- Sc5GeTe5 (010) surface (C2/m): r2SCAN+rVV10 work function 4.02 eV
- Ba4InI3 (20-1) surface (P2/c): r2SCAN+rVV10 work function 2.48 eV
- Fe2CoAl8 (40-1) surface (C2/m): DFT-r2SCAN work function 3.97 eV
- MoMn8Ni9Al18 (11-1) surface (C2/m): DFT-r2SCAN work function 4.74 eV
- SrPd2Tl2 (011) surface (Pnma): DFT-r2SCAN work function 3.05 eV
- Zr5Si3N (11-22) surface (P6_3/mcm): DFT-r2SCAN work function 3.52 eV
- Sc6IrAg5 (041) surface (Cmmm): DFT-r2SCAN work function 3.14 eV
- Ti2Ta3Mo4 (I4/mmm), (109) surface: DFT (LDA) work function 4.85 eV
- Y2MgGe2 (Cmmm), (111) surface: DFT-r2SCAN work function 3.75 eV
- NaRu2O4 (111) surface (Pnma): DFT-r2SCAN work function 4.58 eV
- L10 MnIr (110) surface (P4/mmm): DFT-r2SCAN work function 4.77 eV
- Y5Al3C4 (110) surface (P4/mbm): DFT-r2SCAN work function 3.59 eV
- L12 TaIr3 (111) surface: DFT-r2SCAN work function 5.34 eV
- Sc2Mg2Ni (I4/mmm), (001) surface, no spin: DFT-r2SCAN work function 3.22 eV
- rutile tantalum dioxide (001) surface (P4_2/mnm): DFT-r2SCAN work function 3.34 eV
- Y3Ag3Ga8 (012) surface (Immm): DFT-PBEsol work function 3.95 eV